Q: What does DFT (PBEsol) give for PuPd2Si2 (I4/mmm, no. 139) (ε_biax = +2.4% in the (110) plane, all other strains zero) (remark: doubtful: the result may have an error that comes from the set-up or the analysis)?
A: The largest local magnetic moment (spin contribution) is 4.910 Bohr magnetons.

Q: What does DFT (LDA) give for C30H15IN9 (P1, no. 1) (P = 2 GPa)?
A: The largest local magnetic moment (spin contribution) is 0.000 Bohr magnetons.